First-principles data

compound  symmetry  system  method  remark  result
N at the coincidence interface of Cu(111) with N-terminated WC-type TaN(0001)  -  1 solute per 0.66 nm², 4:3 surface unit cell match, twist angle 30°, TaN strain -0.6% and -0.6%  DFT (PBEsol)  the same calculation in r2SCAN missed its lab check; an idealized interface, with no sites tried inside the TaN; the fracture surfaces are metastable  Rice-Wang ΔW_sep per solute, solute retained on the cleaved Cu surface (< 0 embrittling) -0.69 eV
dissociation of adsorbed C2H6 into 2 adsorbed CH3 on the Al-terminated Al3Ta(110) surface  -  -  harmonic transition-state theory on RPBE//rev-vdW-DF2  -  log10 of the forward rate coefficient in s⁻¹ at 200 °C -17.2; log10 of the forward rate coefficient in s⁻¹ at 300 °C -12.2; log10 of the forward rate coefficient in s⁻¹ at 400 °C -8.6; 300 °C reverse rate constant per site at unit coverages, log10(k/s⁻¹) -11.2; log₁₀ of the surface reaction probability per collision from the gas phase at 300 °C -26.9
gas-phase reaction CH3CH(CH3)CH3 → CH3C(CH3)CH3 + H  -  -  a collision-limit estimate on PBE0-D3(BJ) with Lindemann falloff  not checked against measurements  log₁₀ kub (s⁻¹), upper bound at T = 300 °C and p(N2) = 100 Pa -17.1
the gas-phase dissociation WCl3(OH) → WCl2(OH) + Cl  -  -  PBE0-D3(BJ)//ωB97X-D3(BJ)  not checked against measurements  BDE(0 K) 3.77 eV
aqueous cleavage of the Si-Cl bond of Si(OSiH3)(OH)2-Cl (a cluster model of SiO2 with leftover Cl) by water (helped by HF)  -  with 3 extra explicit water molecules and 1 M etchant, via a direct route with no adduct, other than the lowest route identified  ωB97M-V/C-PCM//B3LYP-D4  this method missed its lab check  activation free energy at 25 °C (largest rise from the reactants or any earlier minimum) 52.0 kJ/mol
gaseous InCl(NMe2)  -  name: chloro(dimethylamido)indium  ωB97M-V without VV10//ωB97X-D3(BJ)  -  permanent electric dipole moment 5.45 D
RuI3 (ruthenium triiodide)  Pmmn  -  rev-vdW-DF2  -  minimum I-Ru distance 2.655 Å; minimum Ru-Ru distance 2.784 Å
reaction Ru(acac)3* → Ru(acac)2* + acac* on Ru(0001) precovered with 3.8 NH per nm²  -  1.59 nm² cell, acac: acetylacetonate  RPBE//rev-vdW-DF2  the barrier may be too high, as the path starts above the reactants' lowest state; any barrier to entering the layer is left out; DFT didn't follow the whole path  ETS relative to the gas-phase reactant 2.78 eV
zincblende indium(III) arsenide  F-43m  Zr atom occupying an In lattice site (Zr_In), defects of charge +1 at 1 × 10²⁰ cm⁻³, no scattering by free electrons or holes  r2SCAN + T-matrix and Boltzmann transport  this method missed its lab check on dopants that give free carriers; the defect's scattering is probably a little low; the host's gap nearly or wholly closes in this functional  phonon thermal conductivity at room temperature with mean free paths limited to 20 nm by boundary scattering 2.83 W/m·K; phonon thermal conductivity at room temperature with mean free paths limited to 100 nm by boundary scattering 5.69 W/m·K; phonon thermal conductivity at room temperature with mean free paths limited to 1000 nm by boundary scattering 10.5 W/m·K
aqueous Si(OH)3-OSi(OH)3 + H2O2 reaction (Si–O cleaved, etchant O–O bond preserved, SiO2 cluster model)  -  associative pathway, 3 additional explicit waters, etchant concentration 1 mol/L  LC-ωPBE-D3(BJ)/SMD//B3LYP-D4  this method missed its lab check  Gibbs free energy of association of the separated reactants into the reactant complex at 25 °C 12.3 kJ/mol; activation free energy ΔG‡ from the isolated reactants to TS1 at 25 °C (H transfer with formation of the Si-O bond) 74.8 kJ/mol; ΔG(INT1, adduct) at 25 °C relative to separated reactants 71.5 kJ/mol; TS2 free energy referenced to the free reactants (H-transfer step, T = 25 °C) 75.3 kJ/mol; Gibbs free energy of the second intermediate (adduct) relative to the separated reactants at 25 °C 78.2 kJ/mol; ΔG‡ for Si-O bond cleavage via TS3 measured from the separated reactants at 25 °C 80.9 kJ/mol
CO on an unpassivated Si(100) wafer surface, p(2×2) with buckled dimers  -  0.85 intact molecules per nm²  r2SCAN+rVV10  -  total Bader charge summed over the adsorbate atoms, net of nuclear charge -0.42 e; shift in the local vacuum level above the surface upon adsorption -0.09 eV
gaseous B(SH)3  -  name: tris(sulfanyl)borane  ωB97X-D3(BJ)  -  central atom–ligand distance d(B–S) 1.799 Å; S–B–S valence angle 120 degrees
SiBr2Cl2* → SiBrCl2* + Br* on the Si-terminated tetragonal MoSi2(112) surface  -  -  harmonic transition-state theory on rev-vdW-DF2  this method missed its lab check on barriers  log10 of the forward rate coefficient in s⁻¹ at 200 °C 8.2; log10 of the forward rate coefficient in s⁻¹ at 300 °C 9.0; log10 of the forward rate coefficient in s⁻¹ at 400 °C 9.5; 300 °C reverse rate constant per site at unit coverages, log10(k/s⁻¹) -4.9; log₁₀ of the surface reaction probability per collision from the gas phase at 300 °C -4.1
Lu-doped wurtzite AlN with Lu on 33.3% of cation sites  -  (0001) film, -2% biaxial strain, one Al32Lu16N48 SQS  HSE06 on r2SCAN+rVV10 geometries  this method missed its lab check  calculated band gap (counting any defect levels) 4.41 eV
isolated neutral Ar–Pt atom pair  -  pair energy minus the sum of the isolated-atom energies, lowest state found  scalar-relativistic r2SCAN  not checked against measurements; lacks spin-orbit coupling, which matters here  energy relative to the separated atoms at R = 1 Å 141.5 eV; energy relative to the separated atoms at R = 1.1 Å 89.24 eV; energy relative to the separated atoms at R = 1.2 Å 56.84 eV; energy relative to the separated atoms at R = 1.3 Å 36.14 eV; energy relative to the separated atoms at R = 1.4 Å 22.70 eV; energy relative to the separated atoms at R = 1.5 Å 13.97 eV
Pd3In intermetallic  Pm-3m  -  RPBE  not checked against measurements  total Fermi surface area, summed over both spins 29.4 Å⁻²; ⟨vF⟩ 5.26 ×10⁵ m/s; DOS at EF 0.870 states/(eV atom)